According to HSE06-D3(BJ)//r²SCAN+rVV10, the etch step (*O)3Si(OH) + HF(g) + NH3(g) → (*O)2SiF(OH) + *OH + NH3(g) (HF breaking the Si-O back bond, with NH3 as the proton's relay) on α-quartz SiO2(10-10) with 7.6 vicinal silanols per nm² (lateral cell size: 1.31 nm²) has a calculated HOMO–LUMO gap of the thin slab before the step, including surface states of 7.54 eV, a pre-reaction highest occupied energy level of the slab with respect to vacuum of -9.41 eV, a vacuum-aligned LUMO level of the starting slab of -1.87 eV, a calculated E$_{LUMO}$ − E$_{HOMO}$ of the reacted thin slab (surface states counted, any gas product removed) of 7.39 eV, a highest occupied energy level of the slab relative to vacuum after the reaction step and removal of any gaseous product of -9.12 eV and a position of the slab's lowest empty electronic level after the step and loss of any gaseous product (vacuum level set to zero) of -1.73 eV.